First-principles data

* rhombohedral Cu3Mn3Se8 [R-3m, No. 166], v_Cu[0] center (4-fold site), 28-atom cell: PBEsol+DMFT maximum PM-phase persistent d-shell moment 3.329 μB, largest instantaneous d-electron local moment 3.544 μB